DFT results

- Si(100)-(2×1), with one F on each dimer atom, etch step (*Si)2SiF2 + HCl(g) → (*Si)SiClF2 + *SiH (HCl breaking the Si-Si back bond; once the site has reacted with 1 F2), 1.18 nm² cell: r2SCAN+rVV10 Si-Cl distance at the transition state (a bond that the reaction forms) 2.34 Å, Si-H distance at the transition state (a bond that the reaction forms) 1.81 Å, scissile Cl–H bond length in the transition structure 1.54 angstrom, TS bond distance of the Si–Si bond cleaved in the reaction 2.76 angstrom, lower limit on the imaginary-mode frequency ν<sub>i</sub> at the saddle point 705 cm-1